Simulation summary

HSE06 hybrid DFT predicts that Al2PAs (P3m1, no. 156) has a theoretical minimum direct energy gap of 2.733 eV.
r2SCAN meta-GGA predicts that a P-on-N substitution (PN) in Ti2CN (R-3m, no. 166) (25% P) has a D(E) averaged from about 0.4 eV below to about 0.4 eV above E_F of 0.333 states/eV per atom.
optB88-vdW predicts that W3S4Se2 (Cm, no. 8) has a theoretical minimum direct energy gap of 1.588 eV.
GGA-PBEsol gives a neutral Pt vacancy (VPt) in AgPtMg2 (P4/mmm, no. 123) (32-atom cell) an average outward movement of the atoms coordinating the defect site of -0.031 Å and a largest displacement of a host atom of 0.079 Å.
GGA-PBEsol predicts that a (11-20)-oriented ZnMgO2 surface (P3m1, no. 156) (8.2 Å film) has a mean nearest-neighbour distance of 1.921 Å, a slab thickness between the outermost nuclei of 6.553 Å and a minimum nearest-neighbour distance of 1.862 Å.
MACE-MPA-0 (machine-learned potential) gives the (110) surface of ScTaFe (Fmmm) (9.0 Å film) a surface formation energy of 1.82 J m-2.
HSE06 hybrid DFT predicts that a free-standing 2D crystal of Ga2SeS (remark: doubtful) has an ionization energy of 6.67 eV.
GGA-PBE gives SiGe (Imm2) a theoretical minimum direct energy gap of 0.392 eV.
GLLB-SC gives a (110)-oriented cubic CdSe surface (F-43m, no. 216) (10.9 Å film) a theoretical minimum direct energy gap of 2.344 eV. As measured, bulk CdSe (sphalerite, F-43m) has a band gap of 1.7 eV (300 K, direct).
PBE+D3(BJ) gives a (100)-oriented SnGeO4 surface (P-421m, no. 113) (4.6 Å film) an electron affinity of 5.72 eV.
GGA-PBEsol gives a (010)-oriented NiPtGe2 surface (Pmc21, no. 26) (17.9 Å film) a D(E) averaged from about 0.2 eV below to about 0.2 eV above E_F of 0.446 states/eV per atom.
GGA-PBE gives a neutral As-on-In antisite defect (AsIn) (site 1 of 5) in AlIn5As6 (Cm, no. 8) (36-atom cell, from the pure elements) (remark: doubtful: it includes the strain energy of another functional's geometry) a formation enthalpy of 1.52 eV.
PET-OMat-S (machine-learned potential) predicts that Cd4TeS3 (P-43m, no. 215) has a Hill shear modulus of 15.38 GPa, an E_VRH of 41.62 GPa, a mixing energy relative to CdTe and CdS in the F-43m structure of 28.61 meV/atom, a ν_VRH of 0.353, a speed of sound (longitudinal, polycrystalline) of 3.717 km/s and a transverse wave speed c_T in a polycrystalline solid of 1.772 km/s.
GGA-PBE gives Ga2AlInO6 (Cm, no. 8) a density of 5.470 g cm⁻³, a mean nearest-neighbour distance of 1.901 Å, a length of lattice vector a of 12.58 Å, a b-axis length of 3.128 Å, a c-axis lattice parameter of 5.979 Å and an angle β between the conventional lattice vectors a and c of 103.3 degrees.
GGA-PBE predicts that Pt3RuZr4Si4 (Pm, no. 6) has a length of lattice vector a of 6.639 Å, a b-axis length of 3.934 Å and a c-axis lattice parameter of 7.559 Å.
GGA-PBEsol gives MnNaK5Cl8 (Immm, no. 71) an average volume per atom of 29.7 Å^3/atom.
GGA-PBEsol gives a (110)-oriented rock-salt MgSe surface (Fm-3m, no. 225) (9.7 Å film) an ionization energy of 4.91 eV.
PBE+D3(BJ) predicts that a (100)-oriented Al3N2As surface (Imm2, no. 44) (4.9 Å film) has an ionization energy of 5.02 eV.
GGA-PBE predicts that a (11-20)-oriented HfBaO2 surface (R3m, no. 160) (7.3 Å film) (remark: doubtful: it includes the strain energy of another functional's geometry) has a surface formation energy of 0.00 J m-2.
PBE+D3(BJ) gives SnHfS2Se2 (P2/m, no. 10) a length of lattice vector a of 5.915 Å, a b-axis length of 3.693 Å, a c-axis lattice parameter of 6.550 Å, a density of 6.036 g cm⁻³, a mean nearest-neighbour distance of 2.612 Å and an angle β between the conventional lattice vectors a and c of 93.20 degrees.
GGA-PBEsol predicts that the (100) surface of ZrFePdSi2 (I-4m2) (3.9 Å film) (remark: doubtful) has a D(E) averaged from about 0.2 eV below to about 0.2 eV above E_F of 0.791 states/eV per atom.
rev-vdW-DF2 predicts that a neutral Mg vacancy (VMg) (site 2 of 7) in ZrMg14Li (Amm2, no. 38) (32-atom cell, from the pure elements) (remark: doubtful: it includes the strain energy of another functional's geometry) has a formation enthalpy of 0.87 eV.
r2SCAN meta-GGA gives a B-on-C substitution (BC) in WTaCN (Pmm2, no. 25) (1 in 8) (remark: doubtful: it includes the strain energy of another functional's geometry) a substitution energy E_sub of 0.90 eV.
optB88-vdW gives an Y-on-Hf substitution (YHf) (6-fold site) in Hf2S2SeTe (P3m1, no. 156) (1 in 8) (remark: doubtful: it includes the strain energy of another functional's geometry) a substitution energy E_sub of -0.37 eV.
r2SCAN meta-GGA gives Ta2AsPO10 (C2, no. 5) a conduction-band effective mass of 0.89 m_0.
PET-OMAD-S+D3(BJ) (machine-learned potential) predicts that a free-standing 2D crystal of Al2SeS (P-3m1, no. 164) (2 layers) has a cleaving energy of 0.40 J m-2.
HSE06 hybrid DFT gives a neutral S vacancy (VS) (3-fold site) in a sheet of Cd2SbPS6 (30-atom cell) a theoretical widest band gap in the vicinity of the Fermi level of 2.544 eV and a theoretical energy gap between occupied and unoccupied states of 2.544 eV.
WC predicts that a neutral Ge-on-S antisite defect (GeS) in GeSSe (C2, no. 5) (36-atom cell, from the pure elements) (remark: doubtful: it includes the strain energy of another functional's geometry) has a formation enthalpy of 1.13 eV.
rev-vdW-DF2 gives ZrGeSi4N8 (Pm) (remark: doubtful: it includes the strain energy of another functional's geometry) a mixing energy relative to GeSi2N4 and ZrSi2N4 in the P21/m structure of 35.84 meV/atom.
GGA-PBE predicts that Ge7C (P-43m, no. 215) has an average volume per atom of 20.6 Å^3/atom.
GGA-PBE gives a neutral Hf vacancy (VHf) (site 1 of 3) in Hf3TiC3N (R3m, no. 160) (32-atom cell) an average outward movement of the atoms coordinating the defect site of 0.073 Å and a largest displacement of a host atom of 0.081 Å.
GGA-PBE gives CdMnTe2 (P-3m1) (remark: not the ground state) a D(E) averaged from about 0.2 eV below to about 0.2 eV above E_F of 0.307 states/eV per atom, an average Fermi velocity of 3.630 10⁵ m/s, a spin polarization around the Fermi energy of 12.17 % and a maximum spin magnetic moment on a single atom of 4.207 μ_B.